According to ωB97X-D3(BJ), the vapor-phase conversion of SiF3CH2CH3 and Zn(C2H5)2 into SiF2(CH2CH3)2 and Zn(C2H5)F by exchange of ligands has an activation entropy at 298 K and 1 bar (from separated reactants, singlet path) of -191.1 J/(mol K) and a zero-point contribution to the activation enthalpy (from separated reactants, singlet path) of 2.8 kJ/mol. According to ωB97X-D3(BJ), the formation of Ir(SiH3)2Cl3 from IrCl3 and Si2H6 by gas-phase oxidative addition has an activation entropy at 298 K and 1 bar (from separated reactants, triplet path) of -177.5 J/(mol K) and a zero-point contribution to the activation enthalpy (from separated reactants, triplet path) of 3.6 kJ/mol. At the ωB97X-D3(BJ) level, the formation of Mo(C2H5)(C6H6)I(CO)2 from Mo(C6H6)(CO)2 and CH3CH2I by gas-phase oxidative addition shows an activation entropy at 298 K and 1 bar (from separated reactants, singlet path) of -183.8 J/(mol K) and a zero-point contribution to the activation enthalpy (from separated reactants, singlet path) of 0.9 kJ/mol. At the ωB97X-D3(BJ) level, the homogeneous gas-phase step Sc(N(CH3)2)3 + NH2 ⟶ NH3 + Sc(CH3NCH2)(N(CH3)2)2 shows an activation entropy at 298 K and 1 bar (from separated reactants, doublet path) of -144.5 J/(mol K) and a zero-point contribution to the activation enthalpy (from separated reactants, doublet path) of 0.7 kJ/mol. According to ωB97X-D3(BJ), the gas-phase abstraction SiH(N(CH3)2)3 + NH2 → Si(N(CH3)2)3 + NH3 has an activation entropy at 298 K and 1 bar (from separated reactants, doublet path) of -120.5 J/(mol K) and a zero-point contribution to the activation enthalpy (from separated reactants, doublet path) of 1.5 kJ/mol. At the ωB97X-D3(BJ) level, the gas-phase ligand exchange Rh(hfac)(CO)2 + SiH(CH3)3 → RhH(CO)2 + Si(CH3)3(OC(CF3)(CHC(CF3)(O))) (hfac: hexafluoroacetylacetonate) shows an activation entropy at 298 K and 1 bar (from separated reactants, singlet path) of -173.8 J/(mol K) and a zero-point contribution to the activation enthalpy (from separated reactants, singlet path) of 1.5 kJ/mol. At the ωB97X-D3(BJ) level, the formation of IrH2(CH3)(PF3)3 from IrH(PF3)3 and CH4 by gas-phase oxidative addition shows an activation entropy at 298 K and 1 bar (from separated reactants, singlet path) of -147.3 J/(mol K) and a zero-point contribution to the activation enthalpy (from separated reactants, singlet path) of 0.8 kJ/mol. At the ωB97X-D3(BJ) level, the gas-phase exchange reaction between SiH2Cl2 and Si(CH3)3N(CH3)2 to form SiHCl2N(CH3)2 + SiH(CH3)3 shows an activation entropy at 298 K and 1 bar (from separated reactants, singlet path) of -208.7 J/(mol K) and a zero-point contribution to the activation enthalpy (from separated reactants, singlet path) of 10.8 kJ/mol. According to ωB97X-D3(BJ), the gas-phase ligand exchange Ga(C2H5)3 + SiCl(CH3)3 → Ga(C2H5)2Cl + Si(CH2CH3)(CH3)3 has an activation entropy at 298 K and 1 bar (from separated reactants, singlet path) of -205.1 J/(mol K) and a zero-point contribution to the activation enthalpy (from separated reactants, singlet path) of 7.1 kJ/mol. According to ωB97X-D3(BJ), the gas-phase ligand exchange AlF3 + SiCl(CH3)3 → AlClF2 + SiF(CH3)3 has an activation entropy at 298 K and 1 bar (from separated reactants, singlet path) of -163.2 J/(mol K) and a zero-point contribution to the activation enthalpy (from separated reactants, singlet path) of 4.3 kJ/mol. According to ωB97X-D3(BJ), BCl2CH3 + HCl → BCl3 + CH4 (gas-phase protonolysis) has an activation entropy at 298 K and 1 bar (from separated reactants, singlet path) of -151.1 J/(mol K) and a zero-point contribution to the activation enthalpy (from separated reactants, singlet path) of 1.4 kJ/mol. At the ωB97X-D3(BJ) level, the vapor-phase conversion of MoCl4 and GeH4 into MoHCl3 and GeH3Cl by exchange of ligands shows an activation entropy at 298 K and 1 bar (from separated reactants, triplet path) of -137.5 J/(mol K) and a zero-point contribution to the activation enthalpy (from separated reactants, triplet path) of 6.2 kJ/mol. According to ωB97X-D3(BJ), the gas-phase protolysis In(CH3)F2 + HF → InF3 + CH4 has an activation entropy at 298 K and 1 bar (from separated reactants, singlet path) of -144.0 J/(mol K) and a zero-point contribution to the activation enthalpy (from separated reactants, singlet path) of -2.8 kJ/mol. At the ωB97X-D3(BJ) level, the gas-phase protolysis Ta(CH3)2Cl2F + HF → Ta(CH3)Cl2F2 + CH4 shows an activation entropy at 298 K and 1 bar (from separated reactants, singlet path) of -147.2 J/(mol K) and a zero-point contribution to the activation enthalpy (from separated reactants, singlet path) of 1.6 kJ/mol. At the ωB97X-D3(BJ) level, the gas-phase abstraction Ru(cod)(CO)3 + H → Ru(cyclo[CH2CH2CHCHCH2CHCHCH])(CO)3 + H2 (cod: 1,5-cyclooctadiene) shows an activation entropy at 298 K and 1 bar (from separated reactants, doublet path) of -95.7 J/(mol K) and a zero-point contribution to the activation enthalpy (from separated reactants, doublet path) of -7.1 kJ/mol. According to ωB97X-D3(BJ), TiBr2I2 + HI → TiBrI3 + HBr (gas-phase protonolysis) has an activation entropy at 298 K and 1 bar (from separated reactants, singlet path) of -139.8 J/(mol K) and a zero-point contribution to the activation enthalpy (from separated reactants, singlet path) of -3.7 kJ/mol. At the ωB97X-D3(BJ) level, Ta(NH2)2Cl3 + NH3 → Ta(NH2)3Cl2 + HCl (gas-phase protonolysis) shows an activation entropy at 298 K and 1 bar (from separated reactants, singlet path) of -151.7 J/(mol K) and a zero-point contribution to the activation enthalpy (from separated reactants, singlet path) of -5.5 kJ/mol. At the ωB97X-D3(BJ) level, the gas-phase protolysis GeH4 + PH3 → GeH3PH2 + H2 shows an activation entropy at 298 K and 1 bar (from separated reactants, singlet path) of -120.0 J/(mol K) and a zero-point contribution to the activation enthalpy (from separated reactants, singlet path) of -1.7 kJ/mol. According to ωB97X-D3(BJ), the protolytic ligand substitution of IrCl3(g) with (CH3)3CNH2(g) that produces Ir((CH3)3CNH)Cl2(g) and releases HCl(g) has an activation entropy at 298 K and 1 bar (from separated reactants, singlet path) of -198.9 J/(mol K) and a zero-point contribution to the activation enthalpy (from separated reactants, singlet path) of -4.3 kJ/mol. According to ωB97X-D3(BJ), the gas-phase protolysis SiH(CH3)3 + CH3SH → Si(CH3)3(SCH3) + H2 has an activation entropy at 298 K and 1 bar (from separated reactants, singlet path) of -161.0 J/(mol K) and a zero-point contribution to the activation enthalpy (from separated reactants, singlet path) of -4.1 kJ/mol. According to ωB97X-D3(BJ), the vapor-phase conversion of SnH2(CH3)2 and SiH4 into SnH3(CH3) and SiH3CH3 by exchange of ligands has an activation entropy at 298 K and 1 bar (from separated reactants, singlet path) of -144.3 J/(mol K) and a zero-point contribution to the activation enthalpy (from separated reactants, singlet path) of 5.9 kJ/mol. According to ωB97X-D3(BJ), the gas-phase abstraction Rh(acac)(cod) + CH3 → Rh(CH3C(O)CHC(CH2)O)(cod) + CH4 (acac: acetylacetonate, cod: 1,5-cyclooctadiene) has an activation entropy at 298 K and 1 bar (from separated reactants, doublet path) of -132.0 J/(mol K) and a zero-point contribution to the activation enthalpy (from separated reactants, doublet path) of -2.6 kJ/mol. According to ωB97X-D3(BJ), the gas-phase reaction of the precursor Rh(C2H4)(acac) with the co-reactant CH3OH, giving RhH(C2H4)(CH3O)(acac) by oxidative addition (acac: acetylacetonate) has an activation entropy at 298 K and 1 bar (from separated reactants, singlet path) of -175.4 J/(mol K) and a zero-point contribution to the activation enthalpy (from separated reactants, singlet path) of -3.4 kJ/mol. At the ωB97X-D3(BJ) level, the gas-phase ligand exchange TaF5 + GeH4 → TaHF4 + GeH3F shows an activation entropy at 298 K and 1 bar (from separated reactants, singlet path) of -130.0 J/(mol K) and a zero-point contribution to the activation enthalpy (from separated reactants, singlet path) of 5.8 kJ/mol. At the ωB97X-D3(BJ) level, Ta(CH3O)I4 + CH3OH → Ta(CH3O)2I3 + HI (gas-phase protonolysis) shows an activation entropy at 298 K and 1 bar (from separated reactants, singlet path) of -172.0 J/(mol K) and a zero-point contribution to the activation enthalpy (from separated reactants, singlet path) of -11.3 kJ/mol. At the ωB97X-D3(BJ) level, the gas-phase protolysis SiH2ClCH3 + H2 → SiH3Cl + CH4 shows an activation entropy at 298 K and 1 bar (from separated reactants, singlet path) of -124.2 J/(mol K) and a zero-point contribution to the activation enthalpy (from separated reactants, singlet path) of 13.5 kJ/mol. According to ωB97M-V, the gas-phase reaction In(OiPr) → InH + Me2CO (remark: not checked against measurements; the saddle lies below the separated products) has an activation entropy at 298 K and 1 bar (one step) of -11 J/(mol K). According to ωB97X-D3(BJ), the gas-phase abstraction Nb(CH3O)5 + NH2 → Nb(CH3O)4(HCHO) + NH3 has an activation entropy at 298 K and 1 bar (from separated reactants, doublet path) of -167.5 J/(mol K) and a zero-point contribution to the activation enthalpy (from separated reactants, doublet path) of 3.8 kJ/mol. According to ωB97X-D3(BJ), the gas-phase ligand exchange Cu(iPr-amd) + SiH(CH3)3 → CuH + Si(CH3)3(N(C(CH3)(NCH(CH3)2))(CH(CH3)2)) (iPr-amd: N,N'-diisopropylacetamidinate) has an activation entropy at 298 K and 1 bar (from separated reactants, singlet path) of -201.4 J/(mol K) and a zero-point contribution to the activation enthalpy (from separated reactants, singlet path) of 6.2 kJ/mol. According to ωB97X-D3(BJ), RuO(OH)2F2 + H2O → RuO(OH)3F + HF (gas-phase protonolysis) has an activation entropy at 298 K and 1 bar (from separated reactants, singlet path) of -159.0 J/(mol K) and a zero-point contribution to the activation enthalpy (from separated reactants, singlet path) of 2.1 kJ/mol.